zinc blende ZnSe, V(Zn), minimum-energy configuration at every charge state by r²SCAN (remark: not checked against measurements) → elastic dipole P at charge -2, Fermi level at the valence band maximum, with Pij = P δij (positive for expansion of the host) -5.2 eV
zinc-blende AlAs (F-43m), Te on As's site next to interstitial H, in its lowest form at each charge by HSE06 (remark: not checked against measurements) → one third of the trace of the isotropic elastic dipole tensor, Tr(P)/3, in the 0 charge state (positive if the defect expands the lattice) 5.6 eV
zinc-blende InP (F-43m), interstitial In, in its lowest form at each charge by DD-r2SCAN → elastic dipole P at charge +1, Fermi level at the valence band maximum, with Pij = P δij (positive for expansion of the host) 14.0 eV
zinc blende gallium antimonide, Mn(Ga), minimum-energy configuration at every charge state by HSE06 (remark: not checked against measurements) → elastic dipole P at charge -1, Fermi level at the valence band maximum, with Pij = P δij (positive for expansion of the host) 1.7 eV
cubic BAs (F-43m), interstitial Be, in the lowest form on its migration path by r²SCAN (remark: not checked against measurements) → elastic dipole P at charge +2, Fermi level at the valence band maximum, with Pij = P δij (positive for expansion of the host) 6.3 eV
zinc-blende ZnS (F-43m), interstitial Cl, in the lowest form on its migration path by PBEsol (remark: not checked against measurements) → elastic dipole P at charge -1, Fermi level at the valence band maximum, with Pij = P δij (positive for expansion of the host) 12.7 eV